1. rhombohedral Cu2TeBr6 (R-3, #148): HISS calculated lowest direct bandgap 2.950 eV, directionally averaged hole effective mass (harmonic mean) 1.680 m_e
2. (1 0 0)-oriented tetragonal NbAsO5 surface (P4/n, #85), 6.6 Å film: optB86b-vdW calculated lowest direct bandgap 3.022 eV